| crystal | functional | remark | segregation energy from the same defect in bulk Al3Sc (negative if bound) [eV] |
|---|---|---|---|
| diffusion of the Sc vacancy along the Σ5 (210)[001] symmetric tilt grain boundary in L12 Al3Sc | RPBE | not checked against measurements | -0.25 |